Crystal	Space group	System	Theory	Remark	Result
amorphous mixed oxide of indium, gallium and zinc in the atomic proportions 2:3:1	-	Ga atom (bonded to 4 O at 1.82 to 1.89 Å), defect-free quenched configuration #3	LAK on r2SCAN geometries	such values missed their lab check; a learned potential made the glass	nuclear quadrupole coupling constant C_Q of ⁷¹Ga 16.5 MHz
alpha-AlF3(11-20)	-	ligand transfer F* + AlCl(CH3)2 → Cl* + AlF(CH3)2, which hands Cl to a top Al atom (originally bonded to 5 F), periodic surface cell, 1.39 nm² in area	r2SCAN+rVV10	not checked against measurements	ΔE_min of the bound states found relative to the separated reactants -2.51 eV; reaction energy from the strongest-bound state located to the separated products 2.56 eV
GeO2 in non-crystalline form	-	one He atom	PBE0-D3(BJ) on r2SCAN+rVV10 geometries	not checked against measurements; a learned potential made the glass	E_sol (most stable site, vs. free gas, < 0 if bound, median of 5 cells) -0.04 eV
amorphous mixed oxide of indium, gallium and zinc in the atomic proportions 2:1:1	-	random atom, no defects introduced	HSE06 ΔSCF on r2SCAN geometries	not checked against measurements; a learned potential made the glass	Ga 2p core-level shift (CLS) averaged over 16 sites and referenced to the mean Ga binding energy in the defect-free film -0.07 eV; Ga 2p core-level binding energy shift relative to the Ga average in the defect-free film (minimum over 16 sites) -0.46 eV; Ga 2p core-level binding energy shift relative to the Ga average in the defect-free film (maximum over 16 sites) 0.43 eV; 1σ spread of the Ga 2p core-level binding-energy shift over 16 sites 0.25 eV; Ga 2p BE shift vs. the defect-free film's Ga mean (average of the 10 sites with 4 O as bonded neighbors) -0.08 eV
ligand dissociation Co(CH3N(CH3)CH2CHN(CH3)CH3)Cl2* → CoCl2* + CH3N(CH3)CH2CHN(CH3)CH3* on the (0001) facet of Co	-	-	harmonic transition-state theory on RPBE//rev-vdW-DF2	-	log₁₀ of the forward rate constant k_f (s⁻¹) at 200 °C 12.0; log₁₀ of the forward rate constant k_f (s⁻¹) at 300 °C 12.1; log₁₀ of the forward rate constant k_f (s⁻¹) at 400 °C 12.2
reaction 1/2 [Cu(Me-amd)]2(g) + 1/2 Al(CH3)3(g) → Cu(s) + 1/2 Al(Me-amd)(CH3)2(g) + 1/2 HMe-amd(g) + 1/4 C2H4(g)	-	HMe-amd: N,N'-dimethylacetamidine, Me-amd: N,N'-dimethylacetamidinate	rev-vdW-DF2	this method missed its lab check, putting depositions too far uphill	reaction energy from total electronic energies -1.09 eV; Δ_rG at 200 °C, p_i = 1 bar for every gas -1.29 eV; Δ_rG at 300 °C, p_i = 1 bar for every gas -1.34 eV; Δ_rG at 400 °C, p_i = 1 bar for every gas -1.38 eV
gas-phase dissociative ionization e⁻ + Y(NH2)(NEtMe)2 → Y(NH2)(NEtMe) + NEtMe⁺ (rearranged) + 2 e⁻	-	-	PBE0-D3(BJ)//ωB97X-D3(BJ)	not checked against measurements	thermochemical threshold E_th(0 K) 8.66 eV
amorphous InGaO_x (In/Ga = 3/1)	-	In atom (with a share of the trapped electrons; neighbours O at 2.15, 2.23 and 2.44 Å; H at 1.99 Å; nearest metal In at 2.95 Å; 1.55 Å from the defect) at an O vacancy with one H 2.6 Å away (charge -1; as H on metal; the missing O was bonded to 3 In; the metals nearest to the vacant site are In at 1.6 Å, In at 2.2 Å, In at 2.5 Å, In at 2.8 Å and Ga at 3.0 Å)	r2SCAN	a learned potential made the glass; it may ionize in a larger cell; metals trap two of the electrons, and in HSE06 such forms are almost never as stable as charge +1	additional s electron count in the atom's sphere compared with its defect-free value 0.18
AcOH adsorbed on the bare TiC(100) surface	-	molecular adsorption, coverage 0.82 nm⁻²	vdW-DF2	the same calculation in r2SCAN+rVV10 missed its lab check	electronic adsorption energy ΔE_ads, exothermic negative -0.83 eV
TaSi2 (tantalum disilicide)	P6222	In interstitial defect (In_{i})	r2SCAN	not checked against measurements; it pushes an atom of Si off its site	E_sol(In) vs. bulk In 5.75 eV
zinc-blende ZnS(110), with one H2S for each top Zn, a third of them split into SH and H	-	band of the free S-H stretch of weakly hydrogen-bonded SH2 bonded to Zn (one mode per cell) at the reacting site after the step S-H* + HfCl4 → S-HfCl3* + HCl, 1.2 nm² cell	r2SCAN+rVV10	the product may have lower forms	harmonic vibrational frequency 2653 1/cm; harmonic vibrational frequency upon H-to-D isotopic substitution 1905 1/cm
elementary step *WF6 + *SiH3 → *WF5 + *SiH3F on the W(110) surface	-	-	harmonic transition-state theory on rev-vdW-DF2	this method missed its lab check on barriers; an adsorbed state has a lower form, perhaps behind a barrier; DFT didn't follow the whole path	log10 of the forward rate constant in s⁻¹ at 200 °C, per site at unit coverages 12.6; log10 of the forward rate constant in s⁻¹ at 300 °C, per site at unit coverages 12.6; log10 of the forward rate constant in s⁻¹ at 400 °C, per site at unit coverages 12.6
clean β-Ga2O3(010) surface	-	C atom (in C2H5; bonded to 3 H and C) of reacted AlEt3 (split into C4H10Al (on Ga and O) and C2H5 (on Ga)), surface coverage 0.73 nm⁻²	r2SCAN ΔSCF on r2SCAN+rVV10 geometries	its lab check passed, but had no case like this; the surface is metastable, as it has a lower form; other products may be lower	C 1s binding energy (referenced to the vacuum level of the adsorbate-free surface, calibrated to one measured line) 290.42 eV
gas-phase reaction of the precursor Rh(acac)(cod) with the co-reactant SiH2Cl2, giving Rh(SiH2Cl)(acac)(cod)Cl by oxidative addition	-	acac: acetylacetonate, cod: 1,5-cyclooctadiene	PW6B95-D3(BJ)//ωB97X-D3(BJ)	the same calculation in ωB97M-V missed its lab check on transition metals' reaction enthalpies; a species has a lower, rearranged form	enthalpy change from reactants to products at 298 K 23.7 kJ/mol
hydroxylated α-cristobalite SiO2(101) (single silanols, 4.9 OH/nm²)	-	band of the O-H stretch of OH bonded to Hf and Sn (one mode per cell) at the reacting site after the step Sn-O-H* + HfCl4 → Sn-O-HfCl3* + HCl (earlier: SnCl4 binds at O-H and loses Cl as HCl, then H2O replaces the grafted group's Cl with OH, releasing HCl (three times)), computational cell 1.6 nm² in area	PBEsol	the product may have lower forms	mean bond length ⟨r⟩ of the stretching bonds 0.975 Å
Cl on O's site in amorphous In-Zn oxide (In:Zn = 2:1)	-	at an O site originally bonded to In at 2.05 Å, In at 2.10 Å, In at 2.20 Å, In at 2.34 Å, Fermi level at the conduction band minimum, against ½Cl2 and ½O2	HISS	a learned potential made the glass; not checked against measurements; one site in one model	defect formation energy, q = +1 1.27 eV
V_O–H complex near the a-ZrO2/a-Al2O3 interface	-	at a depth of 0.9 Å in amorphous Al2O3 from interface 1	r2SCAN	one site in one model; the passivant doesn't stay bonded at the defect; a nearby site is lower; a lower state of another sort isn't counted; includes a wider rearrangement of the stack; its depth differs with its charge; the same calculation in HSE06 missed its lab check	(+3/+1) charge transition level above the a-ZrO2 VBM 2.11 eV
monoclinic hafnium oxide	-	W–vacancy defect pair (W_{Hf}–Va_{O}), charge -2, spin 1, on the O site with 3 Hf at a mean 2.08 Å, about C1 symmetry, nucleus: O with 3 Hf at 2.05 to 2.12 Å, 3.31 Å from the atom with the most spin	DD-PBE0 on HSE06 geometries	the ground state is unsure	Fermi contact hyperfine coupling a_iso of ¹⁷O -4.11 MHz; ¹⁷O anisotropic HFCC A_aniso (A∥ = A_iso + 2A_aniso) -1.49 MHz; oxygen-17 quadrupole coupling constant (QCC) -0.53 MHz; N↑ − N↓ in the atom's Voronoi cell 0.030 electrons
CH2OH on Ru(10-15) precovered with C7H11 (2,4-dimethylpentadienyl) at 1.2 per nm²	-	1.69 nm² cell, dmpd: 2,4-dimethylpentadienyl	r2SCAN+rVV10//rev-vdW-DF2	the same calculation in rev-vdW-DF2 missed its lab check on clean surfaces	formation energy w.r.t. CH4(g) + H2O(g) + H2(g) 0.56 eV
SrF2 (strontium fluoride)	Fm-3m	C1 (fluorite) crystal structure	r2SCAN	-	F Bader charge (4 Sr, 6 F coordination) -0.86 e; QTAIM atomic charge of Sr surrounded by 8 F 1.72 e
h-boron nitride	-	B–Mg defect pair (B_{N}–Mg_{B}), at the measured lattice, charge +2, spin 1/2, about Cs symmetry, nucleus: B with 3 N at 1.43 to 1.48 Å, 2.52 Å from the atom with the most spin, mean of 2 alike	r2SCAN on HSE06 geometries	in a test radical the isotropic part was over 25% off the all-electron value	a_iso(¹¹B) 17.9 MHz; dipolar hyperfine coupling T of ¹¹B (A∥ = a_iso + 2T) 1.62 MHz
outward diffusion of F at the Al-terminated θ-CuAl2(001) surface	-	the most weakly bound atom of an adsorbed layer of 5.5 F atoms/nm² (4 per cell), with the others left on the surface, from its most stable site 2.15 to 5 Å deep to that up to 2.15 Å deep	RPBE on rescaled rev-vdW-DF2 geometries	not checked against measurements; not the effective barrier, as the route passes a lower minimum that would trap the atom	energy of the saddle point relative to the starting site, without zero-point energy 1.33 eV
clean β-Si3N4(0001) surface	-	band of the antisymmetric C-H stretch of CH3 bonded to N (the 3rd highest in wavenumber of 3 such; one mode per cell) at the reacting site after the step SiMe3(NMe2) → SiMe3* + NMe2*, computational cell 1.5 nm² in area	PBEsol	not checked against measurements; the product may have lower forms	IR intensity per cell from the dynamic dipole normal to the surface 4.4 km/mol
gaseous TaCl2(OH)	-	name: dichloro(hydroxo)tantalum	CCSD(T)//ωB97X-D3(BJ)	not checked against measurements	VDE of the rearranged anion 1.47 eV
wurtzite zinc oxide	P63mc	vanadium atom occupying a Zn lattice site, charge +1, spin 1, about C3v symmetry, nucleus: Zn with 4 O at 1.96 to 2.02 Å, 3.26 Å from the atom with the most spin, mean of 3 alike	r2SCAN on HSE06 geometries	-	eQV_zz/h (⁶⁷Zn) 9.39 MHz; N↑ − N↓ in the atom's Voronoi cell 0.003 electrons
Os (osmium)	P63/mmc	freestanding 1.08-nm-thick (0001)-oriented thin film, 5 atomic layers thick, top surface covered by an ordered oxygen overlayer at 7.7 atoms nm⁻²	r2SCAN	-	relaxed interlayer spacing d_1,2 (layers numbered from the top) 2.126 Å; relaxed interlayer spacing d_2,3 (layers numbered from the top) 2.189 Å; relaxed interlayer spacing d_3,4 (layers numbered from the top) 2.168 Å
Si–N bond-breaking reaction between OH⁻ and a cluster mimicking silicon nitride (SiF3-NHSiH3) under aqueous conditions	-	associative attack at 1 molar etchant, with 4 more water molecules included explicitly	ωB97M-V/SMD//B3LYP-D4	this method missed its lab check; ωB97M-V's Si-N barriers are far below those from measured etch rates	ΔG‡ at 25 °C (maximum rise in G from the reactants or any prior minimum) 59.9 kJ/mol; log10 of the Eyring rate constant per bond (s⁻¹) at 25 °C and 1 M etchant 2.3
rhodium interstitial in amorphous In2O3	-	charge state +3, averaged over cells	r2SCAN	not checked against measurements; a learned potential made the glass; charge or spin leaves the guest in some cells; a lower path may be missing	migration energy barrier to a distance of 10 Å, referenced to the lowest site 3.65 eV
hexagonal La2O3(0001) hydroxylated to 10.0 OH groups/nm²	-	surface O atom (bonded to H and 3 La; 0.3 Å below the adsorbate-free surface's top heavy atom; one of 2 alike) beside reacted SiCl4 (split into Cl3Si (on O) and Cl (on La)), surface coverage 0.83 nm⁻²	r2SCAN ΔSCF on r2SCAN+rVV10 geometries	its lab check passed, but had no case like this; one of several forms of this termination; the surface is metastable, as it has a lower form; other products may be lower; a little less sure, as it converged slowly	O 1s binding energy (referenced to the vacuum level of the adsorbate-free surface, calibrated to one measured line) 534.18 eV
clean Ir(111)	-	band of the C-C stretch of CH2 bonded to C and Ir (one mode per cell) at the reacting site after the step Ru(EtCp)2 → C14H17Ru* + H* (Ru(EtCp)2 dissociates at a C-H bond of an ethyl's CH3), computational cell 1.0 nm² in area	r2SCAN+rVV10	such values missed their lab check in r2SCAN+rVV10; the product may have lower forms	harmonic vibrational frequency 993 1/cm
2H-aluminum nitride	-	Zn interstitial defect (Zn_{i}), charge state +2	HSE06 (partly with r2SCAN force constants) + T-matrix	not checked against measurements; the defect's scattering is probably a little low; a charged defect's resonance can depend on the cell's size	first (lowest) phonon-scattering resonance frequency, from phase shifts, whether sharp or broad 3.0 THz
aqueous species Bi(C2H3O2)2(H2O)5⁺	-	distorted dodecahedral, singlet, ligand bound by 3 carboxyl O; ligand, in any protonation state: acetate	ωB97M-V/SMD//B3LYP-D4 with no outer waters	-	highest occupied orbital eigenvalue ε_H -10.120 eV; lowest unoccupied molecular orbital (LUMO) energy (state may be diffuse) 0.472 eV; solvation free energy (continuum model) -364.1 kJ/mol; electric dipole moment μ (centre-of-mass origin) 14.14 D